Simulation summary

With r2SCAN meta-GGA, we obtain for In7Pt4La3 in C2/m a ρ_calc of 10.24 g/cm³, an energy relative to competing phases of 10 meV atom⁻¹, an atomization energy per atom of 4.54 eV atom⁻¹ and a DOS at E_F of 0.48 per eV per atom.
Experiment gives Al2O3 (phase not stated) a mean surface energy of 0.905 J/m² (face). Calculations on the (100) surface of θ-Al2O3 in C2/m with r2SCAN+rVV10 yield a surface energy σ of 1.00 J m-2.
Calculations on the ZrHf2Ge2 (221) surface in P4/mbm with r2SCAN meta-GGA yield a WF of 4.00 eV.
Calculations on huntite-type YGa3B4O12 in R32 with r2SCAN meta-GGA yield an a-axis lattice thermal conductivity at room temperature (r2SCAN, phonon BTE) of 4.08 W/(m K), a κ_L along b at room temperature (r2SCAN, phonon BTE) of 4.08 W/(m K), a c-axis lattice thermal conductivity at room temperature from the Boltzmann transport equation with r2SCAN of 5.30 W/(m K), a phonon mean free path at which the normalized cumulative κ_L reaches 0.5 (BTE with r2SCAN, T = 300 K) of 9.5 nm, a κ_L (avg., isotopically pure, 300 K, r2SCAN-BTE) of 4.54 W/(m K) and a Γ_4ph/Γ_total of heat-carrying phonons at room temperature (r2SCAN, BTE) of 15.0 %.
Calculations on Al4Te2Se3 in C2/m with r2SCAN+rVV10 yield a net magnetic moment μ of 0.00 μB per atom.
With r2SCAN meta-GGA, we obtain for AlZn2O2N in Cmc2_1 a formation energy of -1.70 eV atom⁻¹.
With r2SCAN+rVV10, we obtain for the La3Sb2S (103) surface in Fddd a WF of 3.17 eV.
With r2SCAN+U, we obtain for V2MgCu2O8 in P-1 a ρ_calc of 4.12 g/cm³.
With r2SCAN meta-GGA, we obtain for Sn4Rh6Ac in P-6m2 a ρ_calc of 10.62 g/cm³, an energy relative to competing phases of 3 meV atom⁻¹, an atomization energy per atom of 5.05 eV atom⁻¹ and a DOS at E_F of 0.37 per eV per atom.
Calculations on Al2Y5O2 in Imma with DFT (PBEsol) yield a ρ_calc of 4.42 g/cm³, an energy relative to competing phases of 122 meV atom⁻¹ and a DOS at E_F of 0.50 per eV per atom.
Calculations on the (10-11) surface of TmLu2Fe9 in R-3m with r2SCAN meta-GGA yield a WF of 3.24 eV.
Calculations on Ca4ZrN4 in P-1 with r2SCAN+rVV10 yield a K_0 of 95 GPa.